Simulation summary

Formula & Theory & Interface energy [J/m²] \\
\hline
ScAl₃ contact to BAs(001) & DFT (r2SCAN) & 0.73 \\